{"formula": "Co", "sg": "P63/mmc", "case": "open step along [1-100] on the (0001) surface, unreconstructed, one layer high", "xc": "LDA on rescaled PBEsol geometries", "remark": "not checked against measurements; fitted to a few narrow terraces", "step-step repulsion coefficient A (in an energy per length of A/w² for terraces of width w) [meV Å]": 68}